When tetragonal Na4BaO3 (space group I-4m2, tetragonal) is calculated with DFT (r2SCAN), the E_form is -1.67 eV atom⁻¹. We ran DFT (r2SCAN) on hexagonal HfMoP (space group P-62m, hexagonal) and found that its E_form is -1.03 eV atom⁻¹. We ran DFT (r2SCAN) on hexagonal MgIr3B2 (space group P6/mmm, hexagonal) and found that its E_form is -0.42 eV atom⁻¹. When monoclinic HfSnO4 (space group P2/c, monoclinic) is calculated with DFT (r2SCAN), the E_form is -2.81 eV atom⁻¹. We ran DFT (r2SCAN) on cubic NiCu3N (space group Pm-3m, cubic) and found that its E_form is 0.32 eV atom⁻¹. We ran r2SCANh on monoclinic AgCuF4 (space group P21/c, monoclinic) and found that its E_form is -1.63 eV atom⁻¹. We ran r2SCANh on spinel ZnAl2S4 and found that its E_form is -1.24 eV atom⁻¹. When monoclinic Li2CrF4 (space group C2/m, monoclinic) is calculated with DFT (r2SCAN), the E_form is -2.95 eV atom⁻¹. When cubic In2SiCl6 (space group Fm-3m, cubic) is calculated with r2SCAN+rVV10, the E_form is -1.21 eV atom⁻¹. We ran DFT (PBE) on CsCaBi (space group P4/nmm) and found that its E_form is -0.74 eV atom⁻¹. We ran r2SCAN+rVV10 on trigonal YbMn2Sb2 (space group P-3m1, trigonal) and found that its E_form is -0.61 eV atom⁻¹. We ran DFT (r2SCAN) on hexagonal CuCrO4 (space group P6422, hexagonal) and found that its E_form is -1.39 eV atom⁻¹.